amorphous In-Ga oxide (In:Ga = 1:1), Ga atom (bonded to 5 O; to 4 O without the defect; 2.66 Å from the defect) at interstitial H (charge +1; as a hydroxyl; nearest metals In at 2.7 Å, Ga at 2.7 Å, In at 2.7 Å, Ga at 2.8 Å and In at 2.9 Å) by r2SCAN (remark: not checked against measurements; a learned potential made the glass; includes a lasting rearrangement of the glass; without the cell's charged background, about 0.2 eV higher per unit of positive charge; with the core hole its sign may differ) -> Ga 1s binding energy shift without final-state effects, relative to the Ga average in the defect-free film -0.59 eV, defect-induced initial-state shift in the Ga 1s binding energy of the same atom -0.27 eV